Simulation summary

We ran MS-B86bl on a (010) slab of monoclinic CsHgFCl2 (P21/m, no. 11) (4.5 Å film) (remark: doubtful: the cells may differ in a second way, such as a distortion that only some of them made, so their differences needn't come from the stated change) and found that its ionization potential is 6.36 eV. We ran HSE06 on chalcopyrite-type ZnSnP2 and found that its calculated widest gap near the Fermi level is 1.721 eV and its calculated gap between filled and empty levels is 1.721 eV. Experimentally, it has a band gap of 1.45 eV (chalcopyrite, 300 K, direct, undoped). We ran WC on the neutral O self-interstitial in trigonal zinc oxide ZnO (P3m1, no. 156) (30-atom cell, O-rich) (remark: doubtful: it includes the strain energy of another functional's geometry) and found that its formation energy is 1.77 eV. We ran HSE06+D3(BJ) on a substitutional Ce impurity at the Nb site in 2H-NbS2 (25% Ce) and found that its density of states within about 0.4 eV of the Fermi level is 0.490 states/eV per atom.